r2SCAN+rVV10//rev-vdW-DF2 gives the reaction Ir(C2H4)2(acac)(g) + 1.528 B2H6(g) → Ir(s) + 1/2 Hacac(g) + 11/6 CH3CHCH2(g) + CO(g) + 55/18 BH3(g) (Hacac: acetylacetone (enol), acac: acetylacetonate) (remark: this method missed its lab check, putting depositions too far uphill) an electronic reaction energy of 3.56 eV, a reaction free energy with each gas at 1 bar (200 °C) of 0.11 eV, a reaction free energy with each gas at 1 bar (300 °C) of -0.52 eV and a reaction free energy with each gas at 1 bar (400 °C) of -1.14 eV.

RPBE//rev-vdW-DF2 gives the reaction 2 Pt(s) + SiH(CH3)3(g) → Pt2Si(s) + 1/2 C(s) + 5/2 CH4(g) (remark: not checked against measurements) an electronic reaction energy of -2.47 eV, a reaction free energy with each gas at 1 bar (200 °C) of -3.18 eV, a reaction free energy with each gas at 1 bar (300 °C) of -3.33 eV and a reaction free energy with each gas at 1 bar (400 °C) of -3.48 eV.

rev-vdW-DF2 gives the reaction Mo((CH3)3CN)2(N(CH3)2)2(g) + 4 SiH3Cl(g) → MoSi2(s) + (CH3)3CNH2(g) + CH3C(CH2)CH3(g) + 2 CH3NCH2(g) + 2 SiCl2(g) + 13/2 H2(g) + 1/2 N2(g) (remark: this method missed its lab check, putting depositions too far uphill) an electronic reaction energy of 3.24 eV, a reaction free energy with each gas at 1 bar (200 °C) of -2.42 eV, a reaction free energy with each gas at 1 bar (300 °C) of -3.46 eV and a reaction free energy with each gas at 1 bar (400 °C) of -4.52 eV.

r2SCAN+rVV10//rev-vdW-DF2 gives the reaction Ti(N(CH3)2)3Cp(g) + 2/3 Si3H8(g) → TiSi2(s) + CpH(g) + 3 CH3NCH2(g) + 11/3 H2(g) (remark: this method missed its lab check, putting depositions too far uphill) an electronic reaction energy of 4.41 eV, a reaction free energy with each gas at 1 bar (200 °C) of 0.03 eV, a reaction free energy with each gas at 1 bar (300 °C) of -0.76 eV and a reaction free energy with each gas at 1 bar (400 °C) of -1.54 eV.

r2SCAN+rVV10//rev-vdW-DF2 gives the reaction Zr(CH3)2Cp2(g) + 2 SiHCl3(g) + 6 H2(g) → ZrSi2(s) + 6 C2H4(g) + 6 HCl(g) (remark: this method missed its lab check, putting depositions too far uphill) an electronic reaction energy of 6.21 eV, a reaction free energy with each gas at 1 bar (200 °C) of 3.99 eV, a reaction free energy with each gas at 1 bar (300 °C) of 3.43 eV and a reaction free energy with each gas at 1 bar (400 °C) of 2.90 eV.

r2SCAN+rVV10//rev-vdW-DF2 predicts that the reaction Rh(EtCp)(chd)(g) + 14 H2O(g) → Rh(s) + C6H6(g) + 7 CO2(g) + 39/2 H2(g) (chd: 1,3-cyclohexadiene) (remark: this method missed its lab check, putting depositions too far uphill) has an electronic reaction energy of 8.14 eV, a reaction free energy with each gas at 1 bar (200 °C) of -1.91 eV, a reaction free energy with each gas at 1 bar (300 °C) of -3.27 eV and a reaction free energy with each gas at 1 bar (400 °C) of -4.69 eV.

r2SCAN+rVV10//rev-vdW-DF2 gives the reaction Ni(CH2CHCH2)Cp(g) + 5/2 SiH2Cl2(g) → NiSi2(s) + CpH(g) + 1/2 SiCl2(g) + 3/2 C2H2(g) + H2(g) + 4 HCl(g) (remark: this method missed its lab check, putting depositions too far uphill) an electronic reaction energy of 5.99 eV, a reaction free energy with each gas at 1 bar (200 °C) of 2.78 eV, a reaction free energy with each gas at 1 bar (300 °C) of 2.18 eV and a reaction free energy with each gas at 1 bar (400 °C) of 1.58 eV.

RPBE//rev-vdW-DF2 predicts that the reaction 2 Mo(C6H6)2(g) + (CH3)3CNH2(g) → Mo2N(s) + 5/2 C6H6(g) + CH3C(CH2)CH3(g) + 3 CH2CCH2(g) (remark: this method missed its lab check, putting depositions too far uphill) has an electronic reaction energy of 1.09 eV, a reaction free energy with each gas at 1 bar (200 °C) of -2.46 eV, a reaction free energy with each gas at 1 bar (300 °C) of -3.12 eV and a reaction free energy with each gas at 1 bar (400 °C) of -3.78 eV.

optB88-vdW//rev-vdW-DF2 gives the reaction Ni(iPr-amd)2(g) + Al(C2H5)3(g) → NiAl(s) + 2 CH3CH(CH3)NC(CH3)NC(CH3)CH3(g) + 3 C2H4(g) + 5/2 H2(g) (iPr-amd: N,N'-diisopropylacetamidinate) (remark: this method missed its lab check, putting depositions too far uphill) an electronic reaction energy of 2.32 eV, a reaction free energy with each gas at 1 bar (200 °C) of -2.24 eV, a reaction free energy with each gas at 1 bar (300 °C) of -3.03 eV and a reaction free energy with each gas at 1 bar (400 °C) of -3.82 eV.

RPBE//rev-vdW-DF2 predicts that the reaction Hf(N(CH3)2)4(g) + SiH3N(CH3)2(g) → HfSi(s) + HN(CH3)2(g) + 4 CH3NCH2(g) + 3 H2(g) (remark: this method missed its lab check, putting depositions too far uphill) has an electronic reaction energy of 4.24 eV, a reaction free energy with each gas at 1 bar (200 °C) of -0.22 eV, a reaction free energy with each gas at 1 bar (300 °C) of -1.02 eV and a reaction free energy with each gas at 1 bar (400 °C) of -1.82 eV.

optB88-vdW//rev-vdW-DF2 gives the reaction ScCp2Cl(g) + 1/2 Si2H6(g) → ScSi(s) + 2 CpH(g) + HCl(g) (remark: this method missed its lab check, putting depositions too far uphill) an electronic reaction energy of 2.58 eV, a reaction free energy with each gas at 1 bar (200 °C) of 1.67 eV, a reaction free energy with each gas at 1 bar (300 °C) of 1.47 eV and a reaction free energy with each gas at 1 bar (400 °C) of 1.28 eV.

RPBE//rev-vdW-DF2 predicts that the reaction Co(acac)2(g) + 6 HCOOH(g) → Co(s) + 16 CO(g) + 13 H2(g) (acac: acetylacetonate) (remark: this method missed its lab check, putting depositions too far uphill) has an electronic reaction energy of 17.62 eV, a reaction free energy with each gas at 1 bar (200 °C) of -0.57 eV, a reaction free energy with each gas at 1 bar (300 °C) of -3.63 eV and a reaction free energy with each gas at 1 bar (400 °C) of -6.70 eV.